Computed values

GeSi5 in R3, neutral Ge-on-Si antisite defect (site 6 of 6), periodic cell with 48 atoms by PBEsol → average outward movement of the atoms coordinating the defect site 0.036 Å, maximum host-atom displacement 0.037 Å
Ba2HfSe4 in P2_1/m, neutral Se vacancy defect (site 1 of 3), periodic cell with 28 atoms by r²SCAN → average outward movement of the atoms coordinating the defect site 0.070 Å, maximum host-atom displacement 0.151 Å
Ag8Cu in P-31m, neutral Ag vacancy defect (next to 9 Ag and 3 Cu), periodic cell with 27 atoms by r²SCAN → average outward movement of the atoms coordinating the defect site -0.035 Å, maximum host-atom displacement 0.088 Å
Ge5SnTe6 in Pm, neutral Ge vacancy defect (site 1 of 3), periodic cell with 24 atoms by r²SCAN → average outward movement of the atoms coordinating the defect site 0.055 Å, maximum host-atom displacement 0.212 Å
O6Ta2Ti in P4_2/mnm, neutral Ta-on-Ti antisite defect, periodic cell with 36 atoms by r²SCAN → average outward movement of the atoms coordinating the defect site -0.079 Å, maximum host-atom displacement 0.267 Å
Mo2Re2S5Te3 in Pm, neutral Te vacancy defect (site 1 of 3), periodic cell with 48 atoms by r2SCAN+rVV10 → average outward movement of the atoms coordinating the defect site 0.041 Å, maximum host-atom displacement 0.178 Å
Co4Pt2TaTi in Pmm2, neutral Co-on-Pt antisite defect (next to 6 Co, 2 Pt and 4 Ta), periodic cell with 32 atoms by r²SCAN (remark: doubtful) → average outward movement of the atoms coordinating the defect site -0.053 Å, maximum host-atom displacement 0.089 Å
Li3TaO4 in C2/m, neutral Ta vacancy, 48-atom cell by r²SCAN → average outward movement of the atoms coordinating the defect site 0.201 Å, maximum host-atom displacement 0.423 Å
BaCaGe2Rh2 in P4mm, neutral Rh-on-Ge antisite defect (site 1 of 2), periodic cell with 24 atoms by r²SCAN → average outward movement of the atoms coordinating the defect site -0.029 Å, maximum host-atom displacement 0.140 Å
CaMnO4Sr in I4mm, neutral Ca-on-Mn antisite defect, periodic cell with 28 atoms by r²SCAN → average outward movement of the atoms coordinating the defect site 0.197 Å, maximum host-atom displacement 0.384 Å
Mn4NbZr in F-43m, neutral Nb-on-Mn antisite defect, periodic cell with 24 atoms by r²SCAN → average outward movement of the atoms coordinating the defect site 0.043 Å, maximum host-atom displacement 0.064 Å
C4Ge3Si6Sn in Cm, neutral C vacancy defect (site 2 of 4), periodic cell with 42 atoms by r²SCAN → average outward movement of the atoms coordinating the defect site -0.164 Å, maximum host-atom displacement 0.944 Å
ordered Sn0.5Ge0.4375Si0.0625 in P3m1, neutral Si-on-Ge antisite defect (site 6 of 7), periodic cell with 48 atoms by r²SCAN → average outward movement of the atoms coordinating the defect site -0.048 Å, maximum host-atom displacement 0.049 Å
Br2GeIRb in P2_1/m, neutral I vacancy defect, periodic cell with 30 atoms by HSE06 → average outward movement of the atoms coordinating the defect site -0.267 Å, maximum host-atom displacement 0.433 Å
ordered In0.75Al0.25N in Pc, neutral N vacancy defect (site 2 of 4), periodic cell with 32 atoms by r²SCAN → average outward movement of the atoms coordinating the defect site -0.018 Å, maximum host-atom displacement 0.320 Å
CCo2MgRh in P4/mmm, neutral Mg-on-Rh antisite defect, periodic cell with 30 atoms by PBEsol → average outward movement of the atoms coordinating the defect site 0.056 Å, maximum host-atom displacement 0.084 Å
SnGe3 in R3m, neutral Sn vacancy (site 2 of 2), 32-atom cell by r²SCAN → average outward movement of the atoms coordinating the defect site -0.334 Å, maximum host-atom displacement 0.450 Å
AgIrLa2Zn in P-1, neutral Ag-on-Ir antisite defect, periodic cell with 30 atoms by r²SCAN → average outward movement of the atoms coordinating the defect site 0.084 Å, maximum host-atom displacement 0.231 Å
F6Rb3Rh in P-1, neutral Rb vacancy defect (6-fold site), periodic cell with 30 atoms by PBEsol → average outward movement of the atoms coordinating the defect site 0.097 Å, maximum host-atom displacement 0.433 Å
RuCu2Al3 in P4/mmm, neutral Ru vacancy, 24-atom cell by r²SCAN → average outward movement of the atoms coordinating the defect site -0.043 Å, maximum host-atom displacement 0.054 Å
ordered PtSe1.4Te0.6 in Cm, neutral Te-on-Se antisite defect (site 3 of 7), periodic cell with 45 atoms by r2SCAN+D3(BJ) → average outward movement of the atoms coordinating the defect site 0.029 Å, maximum host-atom displacement 0.048 Å
Ge2Se8SiSn in P-4, neutral Sn-on-Si antisite defect, periodic cell with 48 atoms by HSE06 → average outward movement of the atoms coordinating the defect site 0.258 Å, maximum host-atom displacement 0.259 Å
Cd3Se4TeZn2 in Imm2, neutral Te-on-Cd antisite defect (next to 2 Se and 2 Te), periodic cell with 30 atoms by r²SCAN → average outward movement of the atoms coordinating the defect site 0.051 Å, maximum host-atom displacement 0.366 Å
Ge3Sn4 in P1, neutral Ge vacancy defect (site 1 of 6), periodic cell with 28 atoms by r²SCAN (remark: doubtful: a label or description may not fit the structure that was computed) → average outward movement of the atoms coordinating the defect site -0.528 Å